First-principles data

(101)[010] symmetric tilt GB of θ-CuAl2 with an interstitial O solute, energetically preferred interstitial position, 0.92 nm² of boundary area per solute atom by DFT (r2SCAN) (remark: not checked against measurements; a lower structure of the clean boundary exists) -> interstitial segregation energy with respect to bulk CuAl2 (negative if segregation is exothermic) -0.54 eV
interstitial F at the coincidence interface of Al-terminated θ-CuAl2(001) with O-terminated α-quartz SiO2(0001), most stable interstitial site, one solute atom per 1.08 nm², matched at 3:5 surface cells, rotated by 15°, SiO2 strained by 3.5% and -0.4% by DFT (r2SCAN) (remark: not checked against measurements; an idealized interface, with no sites tried inside the SiO2; the partner has distorted) -> interstitial segregation energy with respect to bulk CuAl2 (negative if segregation is exothermic) -1.84 eV